Calculations on Li8NbSe6 [R-3] (double counting: fixed, bands: r2scan, kelvin: 600) with r2SCAN+DMFT at 600 K with a fixed double counting, paramagnetic yield an E_g (DMFT, paramagnetic) of 0.0 eV, a maximum persistent local magnetic moment along one axis in the paramagnetic state (DMFT) of 0.94 Bohr magnetons and a largest DMFT instantaneous local moment m_inst along the spin quantisation axis of 1.72 Bohr magnetons.